Formula	Space group	System	Theory	Result
Ta7Mo	Cmmm	Hf_{Ta} defect (next to 8 Ta), 14.3% Hf-doped	AM05	density of states within about 0.4 eV of the Fermi level 1.217 states/eV per atom
CsInBr3(010) surface	P-1	7.5 Å slab	hybrid DFT (HSE06)	calculated smallest direct gap 3.796 eV